DFT results

Task: estimate the r2SCAN+SOC result for PtAuGa2 (P-3m1).
Answer: density of states within about 0.4 eV of the Fermi level 0.338 states/eV per atom